[r²SCAN+rVV10] perovskite compound BaSnO3, (111) film at 0% biaxial strain, space group Pm-3m, pseudocubic axes a ≤ b ≤ c (remark: this method missed its lab check; r2SCAN+rVV10 missed a lab check of how strain shifts anatase's soft mode): soft-mode share of the ionic permittivity along a = 0.33, soft-mode share of the ionic permittivity along b = 0.33